1. orthorhombic Sr2AlGe3 (space group Pnma): DFT-r2SCAN maximum ρλ over the transport axes 255 ×10⁻¹⁶ Ω m²
2. double perovskite Sr2CuOsO6: r2SCAN+U maximum ρλ over the transport axes 37.0 ×10⁻¹⁶ Ω m², spin polarization of the current 100 %
3. orthorhombic TiFe3Co4 (space group Pmmm): DFT-r2SCAN maximum ρλ over the transport axes 20.0 ×10⁻¹⁶ Ω m², spin polarization of the current 51 %
4. tetragonal YIrAsO (space group P4/nmm): DFT-r2SCAN maximum ρλ over the transport axes 428 ×10⁻¹⁶ Ω m²
5. orthorhombic CaRh2Al10 (space group Cmcm): DFT-r2SCAN maximum ρλ over the transport axes 39.0 ×10⁻¹⁶ Ω m²
6. tetragonal Ti2CuIn (space group I4/mmm): DFT-r2SCAN maximum ρλ over the transport axes 54.0 ×10⁻¹⁶ Ω m²
7. orthorhombic SrMg5Ni2 (space group Immm): DFT-r2SCAN maximum ρλ over the transport axes 13.9 ×10⁻¹⁶ Ω m²
8. SrCoNi (space group Imma): DFT-r2SCAN maximum ρλ over the transport axes 22.1 ×10⁻¹⁶ Ω m², spin polarization of the current 20 %
9. La4AgAl (space group P21/m): DFT-r2SCAN maximum ρλ over the transport axes 27.6 ×10⁻¹⁶ Ω m²
10. tetragonal Ti2CrRu (space group P4/mmm): DFT-r2SCAN maximum ρλ over the transport axes 12.8 ×10⁻¹⁶ Ω m², spin polarization of the current -10 %
11. orthorhombic Y6MgZn5 (space group Immm): DFT-r2SCAN maximum ρλ over the transport axes 20.3 ×10⁻¹⁶ Ω m²
12. orthorhombic TiPt4In (space group Cmcm): DFT-r2SCAN maximum ρλ over the transport axes 27.0 ×10⁻¹⁶ Ω m²
13. hexagonal LaFe3Si2 (space group P63/mmc): DFT-r2SCAN maximum ρλ over the transport axes 24.4 ×10⁻¹⁶ Ω m², spin polarization of the current 60 %
14. monoclinic TiRhSi (space group P21/m): DFT-r2SCAN maximum ρλ over the transport axes 54.9 ×10⁻¹⁶ Ω m²
15. AgGa2 (space group P-3m1): DFT-r2SCAN maximum ρλ over the transport axes 14.6 ×10⁻¹⁶ Ω m²
16. monoclinic Y2ScHfP4 (space group P2/m): DFT-r2SCAN maximum ρλ over the transport axes 23.7 ×10⁻¹⁶ Ω m²